Calculated properties

According to r2SCAN+rVV10, Tl₃U₃ZrS₈ (R3̄m) has a U spin moment magnitude (with SOC) of 2.26 μ_B, a Zr spin moment magnitude (with SOC) of 0.25 μ_B and a total spin magnetization with SOC of 8.62 μB per formula unit. According to r2SCAN shifted to the HSE06 gap, scheelite-type NaLaMo₂O₈ (I4̄) has a photon energy at which the direct absorption coefficient reaches 1 μm⁻¹ of 5.07 eV, a calculated energy difference ΔE (absorption onset minus band gap) of 0.08 eV, a photon energy at which the direct absorption coefficient reaches 10 μm⁻¹ of 5.35 eV, a direct optical absorption coefficient α at λ = 589 nm of 0.00 per μm and an ideal PCE at 0.5 μm absorber thickness (direct transitions only) of 0.0 %. According to DFT-r2SCAN, Ca4Ag3Ga (Pmm2) has a position of the reflectivity dip of 580 nm and a reflectivity at the dip of 63 %. At the r2SCAN+rVV10 level, AlC3NH8Cl2 (P-1) shows a heat of formation of -0.5 eV/atom. According to r2SCAN+U, CrRhSnO₆ (P4₂nm) has a calculated E_g^SOC of 0.00 eV. According to r2SCAN+rVV10, C₁₀H₁₀O₄ (P2₁/c) has a m*_h,∥c of 2.7 mₑ and a hole effective mass along the b axis of 8.0 mₑ. At the r2SCAN+U level, Rb₂CoF₅ (Pmmm) shows an E_above_hull of 0.0 meV atom⁻¹ and a ρ of 3.61 g/cm^3. At the DFT-r2SCAN level, La₅Zn (P4/mmm) shows a maximum ρλ over the transport axes of 36.1 ×10⁻¹⁶ Ω m².